{"formula": "MgZr₂Ni₂", "sg": "No. 127", "case": "compare: mixture", "xc": "PBE against the same mixture", "E(compound) − E(competing-phase mixture) in DFT-PBE [meV atom⁻¹]": -13}
{"formula": "Ca2MnPCl3", "sg": "P3m1", "xc": "r2SCAN+rVV10", "largest atom-resolved magnetic moment [Bohr magnetons]": 3.84, "net magnetization [T]": 0.00, "FM stabilisation energy against the most favourable competing order [meV per magnetic atom]": -401}
{"formula": "Li₁₀Cu₂BN₅", "sg": "No. 166", "case": "compare: mixture", "xc": "RPBE against the same mixture", "energy above the competing-phase mixture (RPBE) [meV atom⁻¹]": 47}
{"formula": "Sc₂TiAlGe", "sg": "No. 99", "xc": "DFT-PBE", "ΔHf [eV per atom]": -0.57}
{"formula": "Nb₃I₈", "sg": "No. 156", "xc": "r2SCAN+D4", "ΔHf [eV per atom]": -0.66}
{"formula": "Eu₂Co₃RuP₄", "sg": "No. 21", "xc": "DFT (r2SCAN)", "G-modulus [GPa]": 55, "Young's modulus (Y) [GPa]": 137}
{"formula": "CsVCl₆", "sg": "No. 166", "case": "gap: HSE06, wavelength: 577, thickness: 500", "xc": "r2SCAN+rVV10 with independent particles and HSE06's gap", "independent-particle electronic dielectric constant": 5.26}
{"formula": "Y₂Ir₃Al", "sg": "No. 166", "xc": "DFT (r2SCAN)", "atomic volume [Å³/atom]": 17.8}